DFT results

Cr3GaC (Cmcm) | r²SCAN | number of electrons in occupied 3d states per Cr atom: 5.0 | E<sub>F</sub>-referenced center of mass of the occupied Cr 3d partial DOS: -2.29 eV | number of electrons in occupied 4s states per Ga atom: 1.1 | E<sub>F</sub>-referenced center of mass of the occupied Ga 4s partial DOS: -7.17 eV | number of electrons in occupied 4p states per Ga atom: 2.4 | E<sub>F</sub>-referenced center of mass of the occupied Ga 4p partial DOS: -3.25 eV
Fe2RuZnN (P4/mmm) | r²SCAN | number of electrons in occupied 2p states per N atom: 4.2 | E<sub>F</sub>-referenced center of mass of the occupied N 2p partial DOS: -7.20 eV
SrRh6Sn3Sb (P-6m2) | r²SCAN | number of electrons in occupied 5s states per Sb atom: 1.5 | E<sub>F</sub>-referenced center of mass of the occupied Sb 5s partial DOS: -10.77 eV | number of electrons in occupied 5p states per Sb atom: 3.1 | E<sub>F</sub>-referenced center of mass of the occupied Sb 5p partial DOS: -4.79 eV
CuScSnSe3 (Pnma) | r²SCAN | number of electrons in occupied 4p states per Se atom: 4.7 | Se 4p-band center vs. VBM (occupied states): -3.00 eV
V6O7F5 (P1) | r²SCAN+U | number of electrons in occupied 3d states per V atom: 3.0 | V 3d-band center vs. VBM (occupied states): -2.74 eV | number of electrons in occupied 2p states per O atom: 5.0 | O 2p-band center vs. VBM (occupied states): -4.25 eV | number of electrons in occupied 2p states per F atom: 5.6 | F 2p-band center vs. VBM (occupied states): -6.86 eV
Na2LiPaSe4 (P2/m) | r²SCAN+rVV10 | number of electrons in occupied 6d states per Pa atom: 2.8 | number of electrons in occupied 5f states per Pa atom: 1.7 | Pa 5f-band center vs. VBM (occupied states): -1.04 eV | number of electrons in occupied 4p states per Se atom: 4.7 | Se 4p-band center vs. VBM (occupied states): -1.60 eV
YRh<sub>2</sub>Zn (Fm-3m, no. 225) | r²SCAN | number of electrons in occupied 4d states per Y atom: 2.2 | E<sub>F</sub>-referenced center of mass of the occupied Y 4d partial DOS: -2.65 eV | number of electrons in occupied 4d states per Rh atom: 8.6 | E<sub>F</sub>-referenced center of mass of the occupied Rh 4d partial DOS: -1.97 eV | number of electrons in occupied 3d states per Zn atom: 10 | E<sub>F</sub>-referenced center of mass of the occupied Zn 3d partial DOS: -6.74 eV
YRu<sub>2</sub>AlC (Cmcm, no. 63) | r²SCAN | number of electrons in occupied 2p states per C atom: 3.0 | E<sub>F</sub>-referenced center of mass of the occupied C 2p partial DOS: -4.34 eV
YP<sub>5</sub> (P2<sub>1</sub>/m, no. 11) | r²SCAN | number of electrons in occupied 4d states per Y atom: 1.8 | Y 4d-band center vs. VBM (occupied states): -2.75 eV | number of electrons in occupied 3p states per P atom: 3.5 | P 3p-band center vs. VBM (occupied states): -3.80 eV
Ni6Cu3Al (P21/m) | r²SCAN | number of electrons in occupied 3d states per Ni atom: 8.9 | E<sub>F</sub>-referenced center of mass of the occupied Ni 3d partial DOS: -1.83 eV | number of electrons in occupied 3d states per Cu atom: 9.7 | E<sub>F</sub>-referenced center of mass of the occupied Cu 3d partial DOS: -2.93 eV | number of electrons in occupied 3p states per Al atom: 2.5 | E<sub>F</sub>-referenced center of mass of the occupied Al 3p partial DOS: -4.35 eV
CoNb<sub>2</sub>O<sub>6</sub> (C2/m, no. 12) | r²SCAN+U | number of electrons in occupied 3d states per Co atom: 7.1 | Co 3d-band center vs. VBM (occupied states): -2.49 eV | number of electrons in occupied 4d states per Nb atom: 2.5 | Nb 4d-band center vs. VBM (occupied states): -3.97 eV | number of electrons in occupied 2p states per O atom: 4.9 | O 2p-band center vs. VBM (occupied states): -2.75 eV
tetragonal MnCuAs (P4/nmm, no. 129) | r²SCAN | number of electrons in occupied 3d states per Mn atom: 5.5 | E<sub>F</sub>-referenced center of mass of the occupied Mn 3d partial DOS: -3.94 eV | number of electrons in occupied 3d states per Cu atom: 9.7 | E<sub>F</sub>-referenced center of mass of the occupied Cu 3d partial DOS: -4.00 eV | number of electrons in occupied 4s states per As atom: 1.7 | E<sub>F</sub>-referenced center of mass of the occupied As 4s partial DOS: -12.49 eV
C<sub>8</sub>H<sub>8</sub>O<sub>2</sub>Se (P-1, no. 2) | r²SCAN+rVV10 | number of electrons in occupied 2p states per C atom: 2.7 | C 2p-band center vs. VBM (occupied states): -5.10 eV | number of electrons in occupied 1s states per H atom: 0.7 | H 1s-band center vs. VBM (occupied states): -5.52 eV | number of electrons in occupied 2p states per O atom: 4.5 | O 2p-band center vs. VBM (occupied states): -4.58 eV
CaGdCuSe<sub>2</sub>S (Cmcm, no. 63) | r²SCAN | number of electrons in occupied 5d states per Gd atom: 2.0 | number of electrons in occupied 4f states per Gd atom: 7.1 | Gd 4f-band center vs. VBM (occupied states): -4.88 eV | number of electrons in occupied 3d states per Cu atom: 9.7 | Cu 3d-band center vs. VBM (occupied states): -1.98 eV | number of electrons in occupied 4p states per Se atom: 4.9
La<sub>4</sub>GaAsSe<sub>2</sub> (P2/m, no. 10) | r²SCAN+rVV10 | number of electrons in occupied 5d states per La atom: 2.0 | number of electrons in occupied 4f states per La atom: 0.1 | E<sub>F</sub>-referenced center of mass of the occupied La 4f partial DOS: -1.95 eV | number of electrons in occupied 4s states per Ga atom: 1.2 | E<sub>F</sub>-referenced center of mass of the occupied Ga 4s partial DOS: -5.40 eV | number of electrons in occupied 4p states per Ga atom: 2.2
La3Al4Ge2 (C2/m) | r²SCAN | number of electrons in occupied 5d states per La atom: 2.2 | E<sub>F</sub>-referenced center of mass of the occupied La 5d partial DOS: -1.79 eV | number of electrons in occupied 4f states per La atom: 0.1 | E<sub>F</sub>-referenced center of mass of the occupied La 4f partial DOS: -1.69 eV | number of electrons in occupied 3p states per Al atom: 2.1 | E<sub>F</sub>-referenced center of mass of the occupied Al 3p partial DOS: -2.56 eV